Simulation summary

Crystal	Case	Method	Remark	Average magnitude of the ⁶⁷Zn quadrupole coupling constant C_Q over all Zn atoms [MHz]	Magnitude of the ⁶⁷Zn quadrupole coupling constant C_Q averaged over the 55 atoms with 4 O nearest neighbors [MHz]	Magnitude of the ⁶⁷Zn quadrupole coupling constant C_Q averaged over the 5 atoms with 5 O nearest neighbors [MHz]
amorphous Ga-Zn oxide (Ga:Zn = 1:5)	60 Zn atoms, defect-free, quenched sample 6	LAK on r2SCAN geometries	such values missed their lab check; a learned potential made the glass	21.5	21.8	19.1